## Sn2ZnSe3 (P-3m1)
PBE results
remark: doubtful
DOS within ~0.2 eV of E$_F$: 0.057 states/eV per atom

## stage-1 potassium graphite
PBE results
ΔH$_f$: -0.15 eV/atom
experiment: formation enthalpy -32.1 kJ/mol

## inverse spinel magnesium gallate (Imma)
GLLB-SC results
calculated minimum direct energy gap: 5.043 eV

## Fe$_6$GaBi (P$\bar{6}$m2), FM ordering
r2SCAN results
ΔH$_f$: 0.17 eV/atom

## InAlPAs (Pmm2), -1.5% biaxial strain in the (001) plane
SevenNet-l3i5 (machine-learned potential) results
volume: 24.5 Å^3/atom

## DyCrSb3 (Pbcm)
PBE results
ΔH$_f$: -0.42 eV/atom

## ordered Sn$_{0.2}$Si$_{0.8}$C (I$\bar{4}$), at a pressure of 6 GPa
PBEsol results
calculated minimum direct energy gap: 2.059 eV

## Co$_4$Ni$_3$Cu (Pmmm), at a pressure of 2 GPa
LDA results
calculated E$_{gap}$: 0.00 eV